Simulation summary

r²SCAN gives a dilute Cu solute in half-Heusler ZrNiBi (remark: it replaces Bi; with a chemical potential of -0.38 eV for the replaced atom) an E_sol relative to the pure solute element of -1.45 eV. r²SCAN with HSE06 band edges predicts that Zn on the Sn site (ZnSn) in BaZn3Sn4O12 (Im-3, no. 204) has a N_unpaired (q = +2) of 2, a N_unpaired (q = 0) of 2, a N_unpaired (q = -1) of 1 and a N_unpaired (q = -2) of 0.00. r²SCAN with HSE06 band edges predicts that a H interstitial defect (H_{i}) in CaZnOS (P63mc, no. 186) has a (+1/-1) transition level above the valence band of 2.73 eV and a (+1/-1) transition level below the conduction band of 1.31 eV. r²SCAN with HSE06 band edges predicts that a H interstitial defect (H_{i}) in CdZnS2 (Pmc21, no. 26) (in the growth that favours it most) has a defect formation energy at mid-gap of 1.53 eV. RPA+ on r²SCAN's orbitals gives He diffusing interstitially in β-Ga2O3 (q = 0) (remark: this method missed its lab check) a migration energy barrier in the [0 1 0] direction of 0.61 eV. r²SCAN gives monoclinic LaNbO4 a minimum niobium–oxygen bond distance d_min of 1.85 Å and a minimum lanthanum–oxygen bond distance d_min of 2.47 Å. r²SCAN predicts that a (001)-oriented surface of CaRu2GeC (Cmcm, no. 63) (top layer Ru, then C) has a workfunction of 4.64 eV. r²SCAN with HSE06 band edges predicts that F on O's site in cubic BaZrO3 (Pm-3m) (remark: further charges may be stable) has a (+1/0) donor level above the valence band of 4.69 eV and a (+1/0) donor level below the conduction band of 0.00 eV. r²SCAN with HSE06 band edges predicts that a F vacancy (VF) in ZnWO3F2 (Cmcm, no. 63) (in the growth that favours it most) (remark: further charges may be stable) has a defect formation energy at mid-gap of -0.43 eV. RPA+ on r²SCAN's orbitals gives Cu diffusing interstitially in zincblende BAs (q = +1) (remark: this method missed its lab check) a 3D migration barrier of 1.12 eV. r²SCAN+rVV10 gives Nb3TeI4Cl3 (P3m1) a convex hull distance ΔE_hull of 2 meV/atom, a crystal binding energy relative to isolated atoms of 4.01 eV/atom, a density of 5.25 g/cm3 and a DFT+SOC formation energy of -1.038 eV/atom. r²SCAN with HSE06 band edges gives MgSn2O5 (Cmcm) a p-type Fermi-level pinning energy relative to the valence band maximum of 1.72 eV and an EC − EF at the n-type dopability limit of -0.60 eV.